First-principles data

Zn7HgS6Te2 (space group #156) by HSE → computed lowest direct band-gap energy E_dir 0.941 eV
CaF2 (calcium difluoride) (space group #225) by PET-OMAD-S (machine-learned potential) → longitudinal sound speed in the polycrystalline material 6.570 km s⁻¹, isotropic aggregate V_S 3.651 km s⁻¹, θ_D from elastic constants 511.4 K; vs experiment: longitudinal speed of sound = 6.655 km/s (fluorite, 298 K, Hill average of single-crystal constants, pulse ultrasonic), transverse speed of sound = 3.659 km/s (fluorite, 298 K, Hill average of single-crystal constants, pulse ultrasonic), Debye temperature = 474 K (representative value)
PtSnS2Se2 (space group #12) by PBE0 → computed band-gap energy 1.69 eV
2H-YCuO2 (space group P63/mmc), +3.6% shear strain between [11-20] and [1-100] by TM → strain energy 3.571 meV/atom, τ 2.073 GPa
Al3P2Sb (space group #44) by r²SCAN → cell volume per atom 23.1 Å³/atom
SnTiBa2O6 (space group #225) by HSE → maximum zone-centre phonon frequency ω_max of the modelled cell 774.5 cm⁻¹
AgSr2LiO4 (space group #123), -1.5% uniaxial strain along [001] by rVV10 (remark: without LO-TO splitting) → top zone-centre optical mode 540 cm⁻¹
Al2VHf3C2 (space group #156) by r²SCAN (remark: doubtful: the average over energy may be far from the value at the Fermi level itself, and can even change the other way) → near-Fermi-level density of states (DOS, window half-width ≈ 0.2 eV) 0.424 states/eV per atom
LiMgBO3 (lithium magnesium borate) (space group #2) by LDA → enthalpy of formation -2.84 eV/atom
Mg2CaSb2 (space group #164), +1% biaxial strain in the (0001) plane by GGA-PBEsol → m_e* 0.29 m_0
ScNa2SbS4 (space group #10) by GGA-PBEsol → compression modulus 50 GPa
CaZrGeO5 (space group C2/c), +0.8% biaxial strain in the (001) plane by GGA-PBEsol → strain energy 1.039 meV/atom, average in-plane normal stress (+ tensile, − compressive) 1.548 GPa